First-principles data

At the HSE06 on r2SCAN geometries level, an O atom (bonded to 3 In at 2.07 to 2.16 Å) in underdense amorphous InGaZnO4 of density 5.24 g/cm³ (defect-free, melt-quenched sample 5) (remark: such values missed their lab check; a learned potential made the glass) shows a quadrupole coupling C_Q of ¹⁷O of 4.64 MHz.